First-principles data

trigonal K2SiH6; DFT-r2SCAN; computed band gap 2.26 eV
hexagonal elpasolite CrNaCs2F6; DFT-PBE; computed band gap 2.33 eV
KPSe2S (Immm, orthorhombic); DFT-HSE06; computed band gap 1.90 eV
NiSr2N2 (I4/mmm, tetragonal); DFT-HSE06; computed band gap 2.55 eV